Calculated properties

| Crystal | Symmetry | Case | Method | Remark | Result |
|---|---|---|---|---|---|
| amorphous InGaZnO4 | - | O atom (bonded to 2 In and 2 Ga; 2.78 Å from the defect) at an O vacancy (charge +2; the missing O was bonded to 2 In and 2 Ga; nearest metals In at 2.2 Å, Ga at 2.3 Å, Ga at 2.4 Å, In at 2.7 Å and Ga at 3.3 Å) | DFT (r2SCAN) | such values missed their lab check; a learned potential made the glass | ¹⁷O C_Q -3.33 MHz; η_Q 0.64 |
| N2O* → NO* + N* step on an Ru(0001) slab with 1.9 chd per nm² already adsorbed | - | 1.59 nm² cell, chd: 1,3-cyclohexadiene | harmonic transition-state theory on rev-vdW-DF2 | this method missed its lab check on clean surfaces' barriers | 200 °C forward rate constant, log10(k/s⁻¹) 10.8; 300 °C forward rate constant, log10(k/s⁻¹) 11.1; 400 °C forward rate constant, log10(k/s⁻¹) 11.4; log10 of the backward rate constant in site⁻¹ s⁻¹ at 300 °C and unit coverages -5.5; log10 of the probability of reaction per impinging gas molecule at 300 °C, provided the layer does not block it 0.0 |
| aqueous SiF3-OSi(OH)3 + HF reaction (Si–O cleavage, SiO2 cluster model) | - | no further explicit waters, etchant at 1 mol/L, associative path | LC-ωPBE-D3(BJ)/SMD//B3LYP-D4 | this method missed its lab check; the change with temperature is unreliable | per-bond log10 TST rate (rate in s⁻¹) for 1 M etchant at T = 80 °C -3.1 |
| Ni3Si | Pm-3m | Ca migration by the vacancy mechanism, on Ni's site, paired with a vacancy of Ni | RPBE on r2SCAN geometries | the same calculation in r2SCAN missed its lab check | Q at fixed vacancy concentration 0.56 eV |
| bare Al(111) | - | band of the Mo-O stretch of O bonded to Al and Mo (one mode per cell) at the reacting site after the step MoO2Cl2 → MoOCl2* + O*, 1.1 nm² cell | rev-vdW-DF2 | not checked against measurements; the product may have lower forms | IR intensity per cell from the dynamic dipole normal to the surface 14 km/mol |
| amorphous In-Ga oxide (In:Ga = 3:1) | - | In atom (bonded to 5 O at 2.11 to 2.19 Å), defect-free, quenched sample 6 | DFT (r2SCAN) | such values missed their lab check, which had only other elements; a learned potential made the glass | QCC C_Q for In-115 258 MHz; η_Q 0.49 |
| the transition state of the gas-phase insertion SiF4 + SiF2 → SiF3SiF3 | - | singlet path | ωB97X-D3(BJ) | - | Si-F distance (breaking bond) 1.79 Å; MBO of the breaking Si–F bond 0.65; length of the forming Si–Si bond 2.40 Å; forming Si···Si Mayer bond order 0.74; interatomic distance R(Si-F) of the incipient bond 1.91 Å; MBO of the forming Si–F bond 0.49 |
| alpha-quartz SiO2 | P3221 | Al on Si's site next to interstitial K, charge +1, spin 1/2, about C1 symmetry, nucleus: Si with 4 O at 1.59 to 1.67 Å, 1.67 Å from the atom with the most spin | hybrid DFT (HSE06) | HSE06, which gave the structure, may spread the hole too far; the isotropic part lacks core polarization | isotropic hyperfine constant a(²⁹Si) 21.3 MHz; axial spin-dipolar term b of the ²⁹Si A-tensor (A∥ = a_iso + 2b) -0.82 MHz |